compound & space group & theory & bulk modulus K [GPa] \\
\hline
WRe2C & P3m1 & r²SCAN & 383 \\